DFT results

We ran rVV10 on a two-dimensional structure of In2Po5 (C2/m) (1 monolayer) and found that its mh* (harmonic average over directions) is 1.281 mₑ.